Calculated properties

HSE06 run on interstitial H near the interface of amorphous Hf0.5Zr0.5O2 on amorphous SiO2, 0.1 Å into the amorphous Hf0.5Zr0.5O2 from interface 1, bonded to 1 O at charge +1, bonded to 1 Hf at charge -1 (remark: one site in one model; shallow levels aren't counted; includes a wider rearrangement of the stack; its depth differs with its charge) finished: stable defect charge at EF − EV = 0, with EV that of a-Hf₀.₅Zr₀.₅O₂ = 1 e, defect charge state with the Fermi level at the conduction band edge of amorphous Hf₀.₅Zr₀.₅O₂ = -1 e